Computed values

GePbC₂ (space group P4̄m2, No. 115) by HSE06@PBE → calculated bandgap energy 1.17 eV
LiPN₂ (space group I4̄2d, No. 122), +1% uniaxial strain along [100] by HSE06@PBE → calculated bandgap energy 5.11 eV
antiperovskite La3AlN (space group Pm-3m), on the lattice of La3InN by DFT (PBEsol) → calculated bandgap energy 0.00 eV
YSc₂GaN₄ (space group Cmmm, No. 65) by DFT-LDA → calculated bandgap energy 0.41 eV
Li₂CN₂ (space group I4/mmm, No. 139), +2% uniaxial strain along [001], other dimensions held by HSE06@PBE → calculated bandgap energy 4.84 eV
NiB (space group Cmcm) by rev-vdW-DF2 → calculated bandgap energy 0.00 eV; vs measured: band gap 0 eV (metallic, no gap)
HfCl₂ (space group Fm3̄m, No. 225) by AM05 → calculated bandgap energy 0.00 eV
HfFeSi (space group Pnma, No. 62), on the lattice of HfPdSi by DFT (PBEsol) → calculated bandgap energy 0.00 eV